DFT results

Task: estimate the ωB97M-V//ωB97X-D3(BJ) result for the gas-phase dissociation Mo(vtms)(CO)5⁺ → Mo(vtms)(CO)4 + CO⁺ (vtms: vinyltrimethylsilane) (remark: not checked against measurements; far from the other functionals; a structure keeps a stray imaginary mode).
Answer: D(0 K) 8.12 eV

Task: estimate the DD-PBE0 on HSE06 geometries result for B on Si's site next to P on Si's site in Si2N2O [Cmc21] (charge -1, spin 1/2, about C1 symmetry, nucleus: N with 1 P at 1.73 Å and 2 Si at 1.73 to 1.74 Å, 1.73 Å from the atom with the most spin) (remark: this charge is never the stable one).
Answer: isotropic part of the nitrogen-14 hyperfine tensor 47.0 MHz, nitrogen-14 anisotropic hyperfine parameter (A∥ − a)/2 2.82 MHz, quadrupolar coupling constant CQ for nitrogen-14 -2.86 MHz and local spin population from Voronoi analysis 0.075 electrons

Task: estimate the HSE result for one added water molecule (whole or as two hydroxyls) in amorphous In-Ga oxide (In:Ga = 2:1) (at a site beside a void where it rests at charge 0 as two hydroxyls, with O bonded to Ga at 2.05 Å, In at 2.15 Å, In at 2.35 Å, and O bonded to Ga at 2.10 Å, In at 2.13 Å, In at 2.23 Å, Fermi level at the conduction band minimum, against water vapour) (remark: a learned potential made the glass; not checked against measurements, and a related check on crystals missed; without dispersion; one site in one model).
Answer: E_f (q = 0) -0.36 eV

Task: estimate the optB86b-vdW on r2SCAN geometries result for a substitutional Cu impurity (CuAg) in cubic Ag [No. 225] (remark: not checked against measurements).
Answer: dissolution energy of Cu, referenced to bulk Cu 0.35 eV